HSE06 hybrid DFT gives trigonal YTlGeI₆ in P312 a calculated E_gap of 3.45 eV.
DFT (PBEsol) gives trigonal SrBe₂P₂ in P3̄m1 a calculated E_gap of 0.51 eV.
HSE06 hybrid DFT predicts that Cd2TaAlB8 in P6/mmm (on the lattice of Mg2TaAlB8) has a calculated E_gap of 0.00 eV.
HSE06 hybrid DFT gives In2S3 in R-3 a calculated E_gap of 1.41 eV. Measurements on In2S3 (β, I41/amd) find a band gap of 2.1 eV (indirect).